First-principles data

Formula & Space group & System & Theory & Remark & Energy of formation [eV] \\
\hline
Mg6GaSn & P4/mmm & neutral antisite gallium on the magnesium sublattice (next to 8 Mg and 4 Sn), 32-atom supercell, referenced to the pure elements & DFT (PBEsol) & - & 0.12 \\
Sc3NiGa3Si2 & P31m & neutral gallium vacancy, 27-atom supercell, referenced to the pure elements & PET-OMat-S (machine-learned potential) & - & 1.36 \\
Pd3AgCu2 & P4/mmm & neutral Cu-on-Pd antisite (8-fold site), 24-atom cell, from the pure elements & DFT (PBEsol) & - & -0.02 \\
Cu7P & Fm-3m & neutral copper vacancy (next to 10 Cu and 2 P), P-rich limit, 32-atom supercell & r2SCAN meta-GGA & - & 0.62 \\
Cs2Hg3I8 & Cm & neutral cesium vacancy, 26-atom supercell, referenced to the pure elements & r2SCAN meta-GGA & - & 4.82 \\
Pt2PdAl & P4/mbm & neutral Pd vacancy, 32-atom cell, from the pure elements & PET-OMat-S (machine-learned potential) & - & 1.47 \\
Y2SiMoO8 & C2 & neutral antisite molybdenum on the yttrium sublattice (site 1 of 2), 24-atom supercell, referenced to the pure elements & DFT (PBEsol) & doubtful: it relaxed to a cell whose proportions differ from the given one's by over 8% & 7.10 \\
Mn7P4 & P-6m2 & neutral manganese vacancy (11-fold site), P-rich limit, 33-atom supercell & DFT (PBEsol) & - & 1.03 \\
B3N2As & P3m1 & neutral N interstitial, 48-atom cell, from the pure elements & DFT (PBEsol) & - & 1.56 \\
Ba4Mg5La & P4/mmm & neutral Ba-on-La antisite, 40-atom cell, from the pure elements & r2SCAN meta-GGA & - & 0.27 \\
Ga4TeSe3 & P21/m & neutral antisite selenium on the gallium sublattice (site 1 of 4), 32-atom supercell, referenced to the pure elements & HSE06+D3(BJ) & doubtful: it includes the strain energy of another functional's geometry & 2.44 \\
GaAlN2 & P4/nmm & neutral hydrogen interstitial, 32-atom supercell, referenced to the pure elements & r2SCAN meta-GGA & - & 3.49 \\
Ba3Bi4O12 & Im-3 & neutral interstitial bismuth, 38-atom supercell, referenced to the pure elements & DFT (PBEsol) & - & -2.84 \\
Sb2SSeI2 & Pm & neutral antisite sulfur on the iodine sublattice (3-fold site), 24-atom supercell, referenced to the pure elements & DFT-LDA & - & 1.33 \\
Hf6CN5 & R-3 & neutral nitrogen vacancy (site 1 of 3), 48-atom supercell, referenced to the pure elements & DFT (PBEsol) & - & 3.17 \\
YZr2Zn & P4mm & neutral zinc vacancy, 32-atom supercell, referenced to the pure elements & HSE06 hybrid DFT & doubtful: it includes the strain energy of another functional's geometry & 1.48 \\
Sc5In3N8 & Pmmm & neutral nitrogen vacancy (site 1 of 4), 32-atom supercell, referenced to the pure elements & r2SCAN+D3(BJ) & - & 2.46 \\
CdZn2SeTe2 & I-4m2 & neutral selenium vacancy, 30-atom supercell, referenced to the pure elements & PET-OMat-S (machine-learned potential) & - & 2.94 \\
ScInW2O8 & P-3m1 & neutral tungsten vacancy, 36-atom supercell, referenced to the pure elements & r2SCAN meta-GGA & - & 3.19 \\
SrNb6Sn6 & P6/mmm & neutral tin vacancy (site 3 of 3), 26-atom supercell, referenced to the pure elements & optB88-vdW & doubtful: it includes the strain energy of another functional's geometry & 2.92 \\
Mn8Si & I4/mmm & neutral antisite silicon on the manganese sublattice (next to 11 Mn and 1 Si), Mn-rich limit, 27-atom supercell & DFT (PBEsol) & doubtful & 0.34 \\
La2Cu3Ga4Al & P-4m2 & neutral gallium vacancy (site 2 of 3), 30-atom supercell, referenced to the pure elements & r2SCAN+SOC & - & 2.02 \\
PtIn6 & P4/mmm & neutral In vacancy (site 1 of 3), 28-atom cell, Pt-rich & r2SCAN+SOC & - & -0.23 \\
Sr2V2O7 & P-1 & neutral Sr interstitial, 44-atom cell, from the pure elements & HSE06 hybrid DFT & - & -1.09 \\
ZrSnS3Se & Pmn21 & neutral interstitial zirconium, 24-atom supercell, referenced to the pure elements & DFT-LDA & doubtful: it includes the strain energy of another functional's geometry & -4.41 \\
Sn3Si4C3 & P1 & neutral oxygen interstitial, 30-atom supercell, referenced to the pure elements & DFT (PBEsol) & - & -2.82 \\
Ga6Al2P5As3 & Pm & neutral Ga vacancy (site 3 of 6), 32-atom cell, from the pure elements & HSE06 hybrid DFT & doubtful: it includes the strain energy of another functional's geometry & 4.29 \\
Zn7S4Te3 & R3m & neutral copper interstitial, 42-atom supercell, referenced to the pure elements & MACE-MPA-0 (machine-learned potential) & - & 1.16 \\
Cs3KAg2Sb2 & Pm & neutral Sb vacancy (9-fold site), 32-atom cell, from the pure elements & r2SCAN+D3(BJ)-ATM & - & 3.05 \\
BaRuSbO6 & P312 & neutral copper interstitial, 27-atom supercell, referenced to the pure elements & DFT (PBEsol) & - & 0.19 \\
FeCo8S8 & Fm-3m & neutral cobalt vacancy, 34-atom supercell, referenced to the pure elements & MACE-MPA-0 (machine-learned potential) & - & 1.03 \\
Ti3In & Fm-3m & neutral Ti vacancy (next to 8 Ti), 32-atom cell, Ti-rich & MACE-MPA-0 (machine-learned potential) & - & 0.89 \\